DFT results

r²SCANh gives Ga$_{24}$Ge$_{5}$SiO$_{48}$ (P2/m) a formation enthalpy of -2.08 eV atom⁻¹.